DFT results

HCOOH(ads) → COOH(ads) + H(ads) on Ru(10-15) with 1.2 nm⁻² of preadsorbed 2,3-dimethylbutadiene, 1.69 nm² cell, dmbd: 2,3-dimethylbutadiene
functional: harmonic transition-state theory on RPBE//rev-vdW-DF2
remark: any barrier to entering the layer is left out
log10 of the reaction probability per collision from the gas (300 °C, if the layer doesn't block it): -3.0

dissociation of adsorbed Ir(CH2CHCH2)(CO)3 to adsorbed Ir(CH2CHCH2)(CO)2 and CO on the Ir(111) surface with CH2CHCH2 preadsorbed at a coverage of 3.1 nm⁻², surface cell area 1.61 nm²
functional: harmonic transition-state theory on rev-vdW-DF2
remark: this method missed its lab check on clean surfaces' barriers; may be too fast, as any rise to the separated fragments isn't counted
log10 of the reaction probability per collision from the gas (300 °C, if the layer doesn't block it): 0.0

elementary step BH3(ad) → BH2(ad) + H(ad) on acac-modified Rh(211) (ligand density 1.7 nm⁻²), 1.78 nm² cell, acac: acetylacetonate
functional: harmonic transition-state theory on RPBE//rev-vdW-DF2
remark: any barrier to entering the layer is left out
log10 of the reaction probability per collision from the gas (300 °C, if the layer doesn't block it): 0.0

the reaction (CH3)2NNH2* → N(CH3)2* + NH2* on Mo(110) precovered with 4.5 N(CH3)2 per nm², 1.12 nm² cell
functional: harmonic transition-state theory on RPBE//rev-vdW-DF2
remark: the layer rearranges into a higher form than its reference, and a lower one may exist; any barrier to entering the layer is left out; only an estimate, as no saddle converged; may be too fast, as any rise to the separated fragments isn't counted
log10 of the reaction probability per collision from the gas (300 °C, if the layer doesn't block it): -17.1